Task: estimate the r2SCAN+SOC result for HgS3TeZn3 (11-20) (P3m1) (4.0 Å film) (remark: doubtful: it includes the strain energy of another functional's geometry).
Answer: surface energy γ 0.21 J/m²

Q: What does optB86b-vdW give for Sc3SeSi (0 0 1) (P21/m) (15.1 Å film) (remark: doubtful: it includes the strain energy of another functional's geometry)?
A: The surface energy γ is 1.04 J/m².